Calculated properties

According to r²SCAN, HfWSi2C4 [P3m1] has a density of states within about 0.4 eV of the Fermi level of 0.330 states/eV per atom.